Calculations on bis(ethylcyclopentadienyl)ruthenium adsorbed on a full inhibitor layer of pyridine (bound by pyridine + H* → C5H6N*; 1.4 per nm²), less one molecule per cell, on amorphous TiO2 with 4.1×10¹⁴ OH/cm² (1.46 nm² cell) with transition-state theory on HSE06-D3(BJ)//r²SCAN+rVV10 (remark: not checked against measurements; one patch of a glass that a learned potential made; with estimated vibrations) yield a Arrhenius activation energy of molecular desorption (250 °C) of 1.02 eV, a log10 of the rate constant of molecular desorption in s⁻¹ (150 °C) of 6.1, a log10 of the rate constant of molecular desorption in s⁻¹ (250 °C) of 8.4 and a log10 of the rate constant of molecular desorption in s⁻¹ (350 °C) of 10.0.
With transition-state theory on optB88-vdW//r²SCAN+rVV10, we obtain for RuO4 adsorbed on a full inhibitor layer of HCOOH (bound by HCOOH + NH2* → CHO2* + NH3; 4.3 per nm²), less one molecule per cell, on amorphous Si3N4 film surface with NH2 and NH site densities of 4.3 and 4.3 nm⁻², respectively (1.16 nm² cell) (remark: not checked against measurements; one patch of a glass that a learned potential made; the slab has a lower form; with estimated vibrations) a Arrhenius activation energy of molecular desorption (250 °C) of 0.59 eV, a log10 of the rate constant of molecular desorption in s⁻¹ (150 °C) of 8.4, a log10 of the rate constant of molecular desorption in s⁻¹ (250 °C) of 9.7 and a log10 of the rate constant of molecular desorption in s⁻¹ (350 °C) of 10.6.
Calculations on tetrakis(dimethylamido)hafnium adsorbed on a full inhibitor layer of benzaldehyde (bound by benzaldehyde → C7H5O* + ½ H2; 2.5 per nm²) on bare Ru(0001) (1.57 nm² cell) with transition-state theory on optB88-vdW//r²SCAN+rVV10 (remark: not checked against measurements; with estimated vibrations) yield a Arrhenius activation energy of molecular desorption (250 °C) of 0.99 eV, a log10 of the rate constant of molecular desorption in s⁻¹ (150 °C) of 7.3, a log10 of the rate constant of molecular desorption in s⁻¹ (250 °C) of 9.6 and a log10 of the rate constant of molecular desorption in s⁻¹ (350 °C) of 11.1.
With transition-state theory on optB88-vdW//r²SCAN+rVV10, we obtain for bis(ethylcyclopentadienyl)ruthenium adsorbed on a full inhibitor layer of acetylacetone (enol) (bound by Hacac → C5H7O2* + ½ H2; 2.7 per nm²), less one molecule per cell, on pristine W(110) (1.48 nm² cell) (remark: not checked against measurements; with estimated vibrations) a Arrhenius activation energy of molecular desorption (250 °C) of 1.60 eV, a log10 of the rate constant of molecular desorption in s⁻¹ (150 °C) of -0.4, a log10 of the rate constant of molecular desorption in s⁻¹ (250 °C) of 3.3 and a log10 of the rate constant of molecular desorption in s⁻¹ (350 °C) of 5.7.
Calculations on tricarbonyl(trimethylenemethane)ruthenium adsorbed on a full inhibitor layer of hexafluoroacetylacetone (enol) (bound by Hhfac → C5HO2F6* + ½ H2; 2.8 per nm²), less one molecule per cell, on clean (100)-oriented TiN surface (1.78 nm² cell) with transition-state theory on optB88-vdW//r²SCAN+rVV10 (remark: not checked against measurements; its electronic state is in doubt; with estimated vibrations) yield a Arrhenius activation energy of molecular desorption (250 °C) of 0.69 eV, a log10 of the rate constant of molecular desorption in s⁻¹ (150 °C) of 9.3, a log10 of the rate constant of molecular desorption in s⁻¹ (250 °C) of 10.9 and a log10 of the rate constant of molecular desorption in s⁻¹ (350 °C) of 12.0.
Calculations on FC6H4NH2 adsorbed on amorphous HfO2 with 6.7×10¹⁴ OH/cm² (1.19 nm² cell) with transition-state theory on rev-vdW-DF2//r²SCAN+rVV10 (remark: not checked against measurements; one patch of a glass that a learned potential made) yield a Arrhenius activation energy of molecular desorption (250 °C) of 1.07 eV, a log10 of the rate constant of molecular desorption in s⁻¹ (150 °C) of 5.7, a log10 of the rate constant of molecular desorption in s⁻¹ (250 °C) of 8.1, a log10 of the rate constant of molecular desorption in s⁻¹ (350 °C) of 9.8 and a log10 of the rate constant of molecular desorption in s⁻¹ (450 °C) of 10.9.
With transition-state theory on rev-vdW-DF2//r²SCAN+rVV10, we obtain for MoOCl4 adsorbed on hydroxylated (-111) surface of monoclinic ZrO2, with 4.5 bridging OH groups per nm² (1.33 nm² cell) (remark: not checked against measurements; includes a rearrangement of the surface) a Arrhenius activation energy of molecular desorption (250 °C) of 1.92 eV, a log10 of the rate constant of molecular desorption in s⁻¹ (150 °C) of -4.6, a log10 of the rate constant of molecular desorption in s⁻¹ (250 °C) of -0.2, a log10 of the rate constant of molecular desorption in s⁻¹ (350 °C) of 2.8 and a log10 of the rate constant of molecular desorption in s⁻¹ (450 °C) of 4.9.
With transition-state theory on r²SCAN+rVV10, we obtain for MoCl5 adsorbed on a full inhibitor layer of 3-hexyne (bound by hexyne → C6H9* + ½ H2; 3.0 per nm²), less one molecule per cell, on pristine Pt(111) (1.67 nm² cell) (remark: not checked against measurements; with estimated vibrations) a Arrhenius activation energy of molecular desorption (400 °C) of 1.99 eV, a log10 of the prefactor of molecular desorption in s⁻¹ (400 °C) of 18.2, a log10 of the rate constant of molecular desorption in s⁻¹ (250 °C) of -1.1, a log10 of the rate constant of molecular desorption in s⁻¹ (400 °C) of 3.2 and a log10 of the rate constant of molecular desorption in s⁻¹ (550 °C) of 5.9.
With transition-state theory on r²SCAN+rVV10, we obtain for MoCl5 adsorbed on a full inhibitor layer of benzenethiol (bound by PhSH → C6H5* + S* + ½ H2; 2.0 per nm²), less one molecule per cell, on bare Mo(110) (1.54 nm² cell) (remark: not checked against measurements; with estimated vibrations) a Arrhenius activation energy of molecular desorption (400 °C) of 6.70 eV, a log10 of the prefactor of molecular desorption in s⁻¹ (400 °C) of 18.1, a log10 of the rate constant of molecular desorption in s⁻¹ (250 °C) of -46.5, a log10 of the rate constant of molecular desorption in s⁻¹ (400 °C) of -32.1 and a log10 of the rate constant of molecular desorption in s⁻¹ (550 °C) of -23.0.
Calculations on tris(dimethylamino)silane adsorbed on pristine Cu(111) (0.88 nm² cell) with transition-state theory on rev-vdW-DF2//r²SCAN+rVV10 (remark: this method missed its lab check on desorption) yield a Arrhenius activation energy of molecular desorption (250 °C) of 0.68 eV, a log10 of the rate constant of molecular desorption in s⁻¹ (150 °C) of 10.9 and a log10 of the rate constant of molecular desorption in s⁻¹ (250 °C) of 12.5.
With transition-state theory on r²SCAN+rVV10, we obtain for bis(ethylcyclopentadienyl)ruthenium adsorbed on a full inhibitor layer of aniline (bound by aniline + OH* → C6H6N* + H2O; 4.5 per nm²), less one molecule per cell, on amorphous Al2O3 with 7.2 OH per nm² (1.11 nm² cell) (remark: not checked against measurements; crowded by its periodic images; one patch of a glass that a learned potential made; the slab has a lower form; with estimated vibrations) a Arrhenius activation energy of molecular desorption (250 °C) of 0.62 eV, a log10 of the prefactor of molecular desorption in s⁻¹ (250 °C) of 18.2, a log10 of the rate constant of molecular desorption in s⁻¹ (150 °C) of 10.8 and a log10 of the rate constant of molecular desorption in s⁻¹ (250 °C) of 12.3.
Calculations on (dimethylamino)trimethylsilane adsorbed on bare Pnma-NiSi(010) (b < a, c) (1.13 nm² cell) with transition-state theory on rev-vdW-DF2//r²SCAN+rVV10 (remark: not checked against measurements; the slab has a lower form) yield a Arrhenius activation energy of molecular desorption (250 °C) of 1.19 eV, a log10 of the rate constant of molecular desorption in s⁻¹ (150 °C) of 5.0, a log10 of the rate constant of molecular desorption in s⁻¹ (250 °C) of 7.7, a log10 of the rate constant of molecular desorption in s⁻¹ (350 °C) of 9.5 and a log10 of the rate constant of molecular desorption in s⁻¹ (450 °C) of 10.8.